Computed values

1. orthorhombic LaGaO3 (Pnma), +3.6% shear strain between [100] and [010]: r²SCAN (remark: doubtful) static dielectric constant 30.0 [expt.: unstrained LaGaO3 (distorted perovskite, Pnma): static permittivity 25]
2. RbYTe2 (#164): SG4 static dielectric constant 13.2
3. KCdSbCl6 (#149), (0001) in-plane biaxial strain of -2%: r²SCAN static dielectric constant 11.6
4. Cs2Na2Mg4As3P (#107): r²SCAN static dielectric constant 12.4
5. Rb2NaLiSe2 (#115): GGA-PBEsol static dielectric constant 9.7
6. double perovskite LiLa2NbO6: GGA-PBEsol static dielectric constant 33.7
7. LiAlSn2O6 (#146): GGA-PBEsol static dielectric constant 12.1
8. LaAuSe2 (#12): r²SCAN+D3(BJ) static dielectric constant 14.6
9. Ag2ZnSiS4 (Pmn21), -2% biaxial strain in the (001) plane: GGA-PBEsol static dielectric constant 9.2
10. SnPtS3Se (#12): GGA-PBEsol (remark: doubtful) static dielectric constant 13.4
11. wolframite-type InVO4 (P2/c): GGA-PBEsol static dielectric constant 32.6
12. B2PAs (#115), under an applied pressure of 16 GPa: r²SCAN+D3(BJ)-ATM static dielectric constant 9.2
13. LaLu3O6 (Pmn21), +2% biaxial strain in the (100) plane: GGA-PBEsol static dielectric constant 28.5
14. Ag2CuTaTe4 (#111), under an applied pressure of 3 GPa: r²SCAN static dielectric constant 8.5
15. LiAg3I4 (#121): GGA-PBEsol static dielectric constant 6.4
16. Cd2Zn2SeS3 (#5), at the lattice parameters of Mg2Zn2SeS3: r²SCAN static dielectric constant 8.6
17. CsKS (#131): SG4 static dielectric constant 8.7
18. BeCd3Se2Te2 (#42): r²SCAN static dielectric constant 10.5
19. rock-salt zinc oxide (#225), [111] axis strained uniaxially by -1%: r²SCAN+D4 static dielectric constant 22.9 [expt.: unstrained ZnO (P63mc): static permittivity 8.5 (300 K)]
20. Y2Se2Te (#164): GGA-PBEsol static dielectric constant 19.1
21. RbIBr2 (R-3m): GGA-PBEsol static dielectric constant 5.6
22. KGaSe2 (#15), +2.4% biaxial (001) strain at constant perpendicular cell length: GGA-PBEsol static dielectric constant 9.1
23. LaAuO2 (#166), under an applied pressure of 8 GPa: r²SCAN static dielectric constant 11.5
24. magnesium metaborate (#66): GGA-PBEsol static dielectric constant 11.7